{"formula": "hydroxylated (-111) face of monoclinic-phase HfO2 bearing 2.3 terminal and 2.3 bridging OH groups per square nanometer", "case": "surface Hf atom (bonded to 6 O, and to Cl of the adsorbate; 1.9 Å below the adsorbate-free surface's top heavy atom; one of 2 alike) beside intact adsorbed SnCl4, coverage 0.76 per nm²", "xc": "PBEsol ΔSCF on r²SCAN+rVV10 geometries", "remark": "its lab check passed, but had no case like this; its calibration, in a metal, may not carry over; a bond of the surface opens; less sure for a transition metal in a compound", "core-level Hf 4f7/2 binding energy (from the vacuum level of the adsorbate-free surface, calibrated to one measured line) [eV]": 20.96}